DFT results

Calculations on YIr6Ge4 [P-6m2, No. 187] with r2SCAN yield a Bader partial charge averaged over Y sites of 1.85 e, a Bader partial charge averaged over Ir sites of -0.64 e and a Bader partial charge averaged over Ge sites of 0.50 e.
Calculations on α-nickel diarsenide with r2SCAN yield a Bader partial charge averaged over Ni sites of 0.09 e and a Bader partial charge averaged over As sites of -0.04 e.
With r2SCAN, we obtain for NaLiTcF6 [P-31c, No. 163] a Bader partial charge averaged over Na sites of 0.92 e, a Bader partial charge averaged over Li sites of 0.92 e, a Bader partial charge averaged over Tc sites of 2.41 e and a Bader partial charge averaged over F sites of -0.71 e.
With r2SCAN, we obtain for YCu9Ga2 [I41/amd, No. 141] a Bader partial charge averaged over Y sites of 1.81 e, a Bader partial charge averaged over Cu sites of -0.22 e and a Bader partial charge averaged over Ga sites of 0.10 e.